Simulation summary

According to r2SCAN+rVV10, an N atom (in C6H14NSi; bonded to 2 C and Si; accepting an H bond from O) of the adsorbed product of the step O-H* + SiMe3(NC4H8) → O-SiMe2(NC4H8)* + CH4 on amorphous SiO$_2$ surface with OH at an areal density of 4.1 nm⁻² (surface concentration Γ = 0.69 nm⁻²) (remark: one small patch, and a learned potential made the glass; the surface is metastable, as it has a lower form; the product may have lower forms) has a smallest bonded N–C distance of 1.49 Å, a distance from N to its farthest bonded C neighbor of 1.50 Å, a N–Si bond length of 1.76 Å, an accepted H-bond length (H···acceptor, O donor) of 1.60 Å and a height h above the top non-H atom of the adsorbate-free slab of 0.3 Å.